* barium hafnium sulfide (Ba7Hf8S23) (Pc): r2SCAN+rVV10 E_f -2.09 eV per atom
* (NO)2(S2O7) (C2/c): evGW0 from r2SCAN smallest direct gap from eigenvalue self-consistent GW0 5.07 eV
* Ga1 Ge1 S2 (P-3m1): the study of doping limits (r2SCAN+rVV10, against HSE06's band edges) p-type Fermi level limit above Ev -0.71 eV
* As2 Ga3 Na3 O14 Te1 (P321): PBEsol shallow-donor binding energy in the hydrogenic effective-mass approximation 63.0 meV, orbit radius of a donor electron in the hydrogenic model 9.7 angstrom, effective static dielectric constant seen by a point charge 12.6